crystal & symmetry & case & functional & remark & result \\
\hline
indium gallium oxide (amorphous, 1 In per 5 Ga) & - & O atom (bonded to 1 In and 2 Ga; 3.05 Å from the defect) at an O vacancy (charge +2; the missing O was bonded to 1 In and 2 Ga; nearest metals Ga at 2.1 Å, Ga at 2.3 Å, In at 2.4 Å, Ga at 3.1 Å and Ga at 3.2 Å) & r2SCAN & such values missed their lab check; a learned potential made the glass; includes a lasting rearrangement of the glass & oxygen-17 quadrupolar coupling C_Q 5.07 MHz; electric field gradient asymmetry parameter 0.38 \\
wurtzite GaN with Fe on 4.17% of the cation sites & - & stress-free, one quasi-random Ga46Fe2N48 cell, single domain & LDA & the same calculation in r2SCAN+rVV10 missed its lab check & d33 2.8 pm/V; d31 -1.5 pm/V; d15 -3.3 pm/V; substrate-clamped piezoelectric response d33,f along c 2.01 pm/V \\
indium gallium oxide (amorphous, 2 In per 1 Ga) & - & O atom (bonded to 4 In; 3.36 Å from the defect) at interstitial H (charge +1; as a hydroxyl; nearest metals Ga at 2.4 Å, In at 2.6 Å, Ga at 2.7 Å, In at 2.7 Å and Ga at 2.8 Å) & HSE06 on r2SCAN geometries & such values missed their lab check; a learned potential made the glass & oxygen-17 quadrupolar coupling C_Q 1.89 MHz \\
alpha-SnO & P4/nmm & H interstitial complexed with the H interstitial, charge 0, C4v symmetry, local vibrational mode: the 2nd highest of 3, mainly a rattling of the whole H2 molecule & r2SCAN & rough, as the stretch pulls hard on its neighbours & harm. freq. 854 cm-1; harmonic vibrational frequency of the doubly deuterated defect (both H → D) 612 cm-1 \\
corundum (Al₂O₃) & - & Hf substituting for Al complexed with Mg substituting for Al, charge +1, spin 1/2, about C1 symmetry, nucleus: O with 3 Al at 1.86 to 1.95 Å and 1 Mg at 2.10 Å, 2.71 Å from the atom with the most spin & r2SCAN on HSE06 geometries & in a test radical the isotropic part was over 25% off the all-electron value & isotropic part of the ¹⁷O hyperfine tensor -4.08 MHz; anisotropic ¹⁷O hyperfine coupling constant b (A∥ = a + 2b) -4.99 MHz \\
Si-O bond breaking in Si(CH₂Cl)(CH₃)₂-OSiH₃ by water attack in aqueous solution, as a cluster model of a silylated oxide or low-k film & - & microsolvated by 3 additional waters, in pure water, associative channel & ωB97M-V/SMD//B3LYP-D4 & this method missed its lab check & gas-phase electronic contribution to the activation free energy at 25 °C 83.5 kJ mol⁻¹; ΔΔG‡_solv (continuum model, 25 °C) 1.0 kJ mol⁻¹; ZPE contribution to ΔG‡ at 25 °C -0.7 kJ mol⁻¹; thermal enthalpy contribution to the Gibbs free energy of activation at 25 °C -4.5 kJ mol⁻¹; −TΔ‡S (25 °C) 54.8 kJ mol⁻¹ \\
α-cristobalite SiO2(101) with 4.9 single silanols per nm² & - & band of the antisymmetric deformation of CH3 bonded to Si (4 modes per cell) at the reacting site after the step O-H* + SiMe3(OMe) → O-SiMe2(OMe)* + CH4, 1.6 nm² cell & r2SCAN+rVV10 & such values missed their lab check in r2SCAN+rVV10; the product may have lower forms & lower end of the band's harmonic frequency range 1432 cm-1; ω_harm (highest mode of the band) 1446 cm-1 \\
isolated Ir adatom on Zr(0001) & - & - & r2SCAN+rVV10 & this method missed its lab check on barriers; the adatom is metastable, as it's lower once it enters or rearranges the surface; probably depends on the cell's size; the slab's magnetism may be an artefact & surface exchange barrier 1.117 eV \\
AlI₃(ads) → AlI₂(ads) + I(ads) on Al₃Ta(110) (Al termination, Cl precoverage 8.6 nm⁻²) & - & slab cell with a surface area of 1.4 nm² & rev-vdW-DF2 & this method missed its lab check on clean surfaces' barriers; the surface itself rearranges; the layer rearranges into a lower form than its reference; the layer has a lower arrangement that the search missed; counts from the reactant's rearranged layer; may include a further rebuilding of the surface & activation barrier relative to the adsorbed reactant 1.29 eV \\
C occupying one Si site near the interface between (11̄00)-oriented 4H-SiC and its SiO₂ overlayer & - & 5.6 Å into the 4H-SiC from interface 2, at a site bonded to 4 C, Fermi level at the VBM of 4H-SiC, against graphite and Si & HSE06 & one site in one model; not checked against measurements & ΔHf (q = 0) 3.86 eV \\
unsupported 6-cation-layer ZrO₂ (101) slab cleaved from the tetragonal P42/nmc phase & - & indexed on a 3.6 × 3.6 × 5.2 Å cell, with 2 H2O taken up on each face, doped with 1 Ge for Zr per 45 Å² cell, dopants in the middle layers & one-shot HSE06 on r2SCAN+rVV10 orbitals and geometries & not checked against measurements & Ge solution energy with rutile GeO₂ as reactant and monoclinic ZrO₂ as product 0.351 eV per Ge \\
gas-phase dissociative ionization e⁻ + MgCp2(NH3) → MgCp(NH3) + Cp⁺ + 2 e⁻ & - & - & ωB97M-V//ωB97X-D3(BJ) & not checked against measurements & thermochemical threshold at 0 K 11.82 eV \\
the reaction Ru(dmbd)(CO)3* → Ru(dmbd)(CO)2* + CO* on Ru(10-15) precovered with 5.9 NH per nm² & - & 1.69 nm² cell, dmbd: 2,3-dimethylbutadiene & optB88-vdW//rev-vdW-DF2 & the same calculation in rev-vdW-DF2 missed its lab check on clean surfaces' barriers; the layer rearranges into a higher form than its reference, and a lower one may exist; an adsorbed state may be short-lived; the barrier may be far too high, as the path may not begin at the reactant's lowest pose; the search may have missed a lower arrangement of the layer; the barrier may be far too high, as the top wasn't joined to the reactant; no saddle, as the path falls straight to the products & Ea along the proposed path (from the adsorbed reactant) 0.57 eV \\
Ti-O bond-breaking step in the wet etch of Ti(OSiH₃)₂(OH)-OSiH₃ (cluster model of Ti silicate) by aqueous H₂O₂ (O-O bond retained) & - & plus 3 explicit H2O, etchant conc. 1 M, route beginning with attachment of the incoming group to the metal & ωB97M-V/SMD//B3LYP-D4 & this method missed its lab check; the metal has fewer neighbors than in many solids, so may react far more easily than its film; the metal may hold too few waters; ωB97M-V's barriers on metals are below measured ones; forms with a further bridge, which can be much lower, were left out & Δ‡G at 25 °C (greatest increase from the reactants or any preceding local minimum) 44.8 kJ mol⁻¹; log10 k (Eyring, per bond, k in s⁻¹, 25 °C, 1 M etchant) 4.9 \\
cleavage of SiHCl₃* into SiHCl₂* and Cl* on the (111) face of Ni/Si-terminated NiSi predosed with 0.6 iPr-dad per square nanometre & - & 1.54 nm² cell, iPr-dad: 1,4-diisopropyl-1,4-diazabutadiene & harmonic transition-state theory on r2SCAN+rVV10//rev-vdW-DF2 & the same calculation in rev-vdW-DF2 missed its lab check on clean surfaces' barriers; the path may rise further; any barrier to entering the layer is left out; only an estimate, as no saddle converged & decadic logarithm of the reactive sticking coefficient at 300 °C in the absence of blocking by the layer -1.6 \\
dissociation of adsorbed AlCl₃ into AlCl₂* and Cl* on the Al/Co-terminated (110) surface of CoAl at a Cl precoverage of 6.6 nm⁻² & - & slab cell with a surface area of 0.91 nm² & rev-vdW-DF2 & this method missed its lab check on clean surfaces' barriers; the layer rearranges into a higher form than its reference, and a lower one may exist; an adsorbed state may be short-lived; the saddle has no imaginary mode on a rigid slab & activation barrier relative to the adsorbed reactant 0.69 eV \\
amorphous phase of In-Ga-Zn-O with 1:1:2 cation stoichiometry & - & In atom (bonded to 6 O; 2.71 Å from the defect) at interstitial H (charge -1; as a hydroxyl; nearest metals Zn at 2.4 Å, In at 2.6 Å, In at 2.7 Å, Ga at 2.9 Å and Zn at 2.9 Å) & HSE06 on r2SCAN geometries & such values missed their lab check, which had only other elements; a learned potential made the glass; it may ionize in a larger cell; metals trap two of the electrons, and in HSE06 such forms are almost never as stable as charge +1; includes a lasting rearrangement of the glass; the sign means little, as η is near 1 & ¹¹⁵In NQCC (C_Q) -353 MHz \\
antipolar orthorhombic (Pbca) HfO2 with Gd on 6.25% of the cation sites and F on 3.12% of the anion sites & - & stress-free, one quasi-random Hf30Gd2O62F2 cell & HSE06 on r2SCAN+rVV10 geometries & not checked against measurements & relative energy with respect to the ferroelectric Pca2_1 phase -9.0 meV per formula unit \\
B–O bond breaking by H₂F₃⁻(aq) in the B(OH)F-OSi(OH)₃ cluster model of borosilicate glass & - & explicit solvation by 3 further H2O, 1 mol dm⁻³ etchant, by an associative mechanism & PBE0-D3(BJ)/SMD//B3LYP-D4 & this method missed its lab check; rough, as its top isn't a saddle & Gibbs energy of activation at 25 °C taken as the largest increase from the reactants or any preceding minimum on or off the reaction path 41.5 kJ mol⁻¹; log10 k (Eyring, per bond, k in s⁻¹, 25 °C, 1 M etchant) 5.5 \\
polar orthorhombic (Pca21) ZrO₂ with Ba on 6.25% of the cation sites and Ta on 12.5% of the cation sites & - & stress-free, one SQS (Zr₂₆Ta₄Ba₂O₆₄), homogeneous switching, polar layers become spacers and spacers become polar & LDA & not checked against measurements & switching barrier Eb 38.0 meV per formula unit; energy of the switched state relative to the initial state, with the dopant sites unchanged -1.1 meV per formula unit; Ps = ΔP/2 along the c axis 51.9 μC/cm2 \\
HfO₂:Sc (Pca2₁, 6.25% cation-site substitution, 1.56% of O sites vacant for charge balance) & - & (111) film with εxx = εyy = 0% in the film plane, one Hf₃₀Sc₂O₆₃ SQS supercell, all polar units switched together via the tetragonal phase & HSE06 on r2SCAN+rVV10 geometries & not checked against measurements & switching barrier Eb 63.7 meV per formula unit \\
amorphous-phase Ga₂O₃ & - & O atom (bonded to 3 Ga; 2.66 Å from the defect) at an O vacancy holding one H (charge +1; as H on metal; the missing O was bonded to 3 Ga; nearest metals Ga at 1.8 Å, Ga at 2.2 Å, Ga at 2.3 Å, Ga at 3.1 Å and Ga at 3.6 Å) & LAK on r2SCAN geometries & such values missed their lab check; a learned potential made the glass & oxygen-17 quadrupolar coupling C_Q 5.68 MHz \\
diamond-cubic Ge & Fd3̄m & substitutional P complexed with substitutional S, ground-state configuration in each charge state & r2SCAN & - & P_min (q = +1, EF at VBM), lowest principal value of the elastic dipole tensor Pij (P > 0 for expansion) -5.2 eV; intermediate principal value of the elastic dipole tensor (positive = expansive) for charge state +1, Fermi level at the VBM -5.2 eV; most positive principal value of the elastic dipole tensor for charge state +1, Fermi level pinned at the VBM (positive for an expansive defect) 12.5 eV \\
Os & P6₃/mmc & substitutional Ti & RPBE on r2SCAN geometries & not checked against measurements & solution energy of Ti relative to bulk Ti -1.03 eV \\
clean Ta(110) & - & ordered monolayer of the sulfonic acid C6H6O3S (R-SO3H → RSO3* + ½ H2, R = phenyl), packing density 5.21 molecules/nm², 2 per supercell & rev-vdW-DF2 & this kind of calculation missed its lab check; a packing with broken molecules is lower, so the layer may not last & adlayer thickness from the outermost atom of the uncoated surface to that of the adsorbates, disregarding hydrogen 7.3 Å \\
MgCl2(10-14) & - & reaction Mg(CNCH3)2* + 2 Cl* → Mg vacancy + MgCl2(CNCH3)2(g) at a top Mg atom (originally bonded to 5 Cl), 1.56 nm² cell & rev-vdW-DF2//r2SCAN+rVV10 & not checked against measurements; a state may be metastable & etch product desorption energy 2.56 eV \\
the gas-phase abstraction VOCl3 + CH3 → VOCl2 + CH3Cl & - & - & transition-state theory with Eckart tunneling on CCSD(T)//ωB97X-D3(BJ) & not checked against measurements; its basis overbinds saddles with such heavy atoms, so the barrier is probably too low & common logarithm of the high-pressure limiting rate coefficient in cm³ molecule⁻¹ s⁻¹ at 100 °C -15.6; common logarithm of the high-pressure limiting rate coefficient in cm³ molecule⁻¹ s⁻¹ at 200 °C -14.8; common logarithm of the high-pressure limiting rate coefficient in cm³ molecule⁻¹ s⁻¹ at 300 °C -14.3; common logarithm of the high-pressure limiting rate coefficient in cm³ molecule⁻¹ s⁻¹ at 400 °C -14.0 \\
m-ZrO₂ & - & Al substituting for Zr complexed with Ta substituting for Zr, charge +1, spin 1/2, about C1 symmetry, nucleus: Zr with 7 O at 2.04 to 2.31 Å, 2.31 Å from the atom with the most spin & PBEsol on HSE06 geometries & a lower, rearranged state exists; the isotropic part lacks core polarization & ⁹¹Zr dipolar hyperfine term T (A∥ = a_iso + 2T) 0.43 MHz \\
V_O + 2 H near the a-Al₂O₃/a-SiO₂ interface & - & d_int = 2.6 Å (in a-Al₂O₃, from interface #1) & r2SCAN & one site in one model; the passivant doesn't stay bonded at the defect; includes a wider rearrangement of the stack; the same calculation in HSE06 missed its lab check & (+2/0) charge transition level above the VBM of amorphous Al₂O₃ 2.34 eV \\
reactant complex of the gas-phase abstraction Nb((CH3)3CN)(N(CH3)2)3 + OH → Nb((CH3)3CN)(CH3NCH2)(N(CH3)2)2 + H2O & - & 2S+1 = 2 & PW6B95-D3(BJ)//ωB97X-D3(BJ) & not checked against measurements & relative enthalpy ΔH at 298 K (isolated reactants taken as zero) -204.9 kJ mol⁻¹ \\
beta-Si₃N₄ & - & C substituting for N complexed with the N vacancy, N sites with 3 Si ligands, mean bond length 1.73 Å, and 3 Si ligands, mean bond length 1.74 Å, net spin moment 1 μB when the charge is +1 and 0 μB when it is 0, metastable geometry at charge +1 & DD-r2SCAN + one-dimensional multiphonon theory with HSE06 coupling & one charge is never the lowest (negative U); one vibration describes it poorly; such values missed their lab check badly, and real capture can be far faster & hole capture cross section by direct multiphonon emission at 300 K for the defect in charge state 0 6.3e-16 cm² \\
OH-terminated m-HfO₂(001) (7.6 bridging OH nm⁻²) & - & adsorbed product of the step O-H* + O-Hf(NMe2)3* → (O)2Hf(NMe2)2* + HNMe2 (earlier: Hf(NMe2)4 binds at O-H and loses NMe2 as HNMe2), adsorbate coverage of 0.95 per nm² & r2SCAN on r2SCAN+rVV10 geometries & the product may have lower forms & change in the vacuum energy level from the adsorbate-free to the adsorbate-covered surface -0.65 eV \\